Computed values

| compound | space group | method | result | experimental value |
|---|---|---|---|---|
| Ba3 Mg1 O8 Si2 | P-3m1, trigonal | HSE06 | calculated smallest direct gap 6.76 eV; crystallographic density D_x 5.18 g/cm3; ΔE vs. competing phases 16 meV per atom | - |
| Se6 Sn1 Zr2 | P-31m, trigonal | HSE06 | calculated smallest direct gap 0.83 eV | - |
| Ba2ScOsO6 | I4/mmm | r²SCAN | calculated smallest direct gap 1.10 eV | - |
| K2MgP2 | P-421m | HSE06 | calculated smallest direct gap 2.05 eV | - |
| Fe1 Mn1 Nb1 O6 | R3, rhombohedral | r²SCAN+U | calculated smallest direct gap 2.31 eV | - |
| BaZr(BO3)2 | R-3m | HSE06 | calculated smallest direct gap 5.76 eV; crystallographic density D_x 4.36 g/cm3; ΔE vs. competing phases 12 meV per atom | - |
| Cu1 La1 Mg1 Te3 | Cmcm, orthorhombic | HSE06 | calculated smallest direct gap 1.32 eV | - |
| Co1 F3 | I4/mcm, tetragonal | HSE06 | calculated smallest direct gap 4.08 eV; crystallographic density D_x 3.49 g/cm3 | Co1 F3 (phase not stated): density 3.88 g/cm³ (hexagonal crystals) |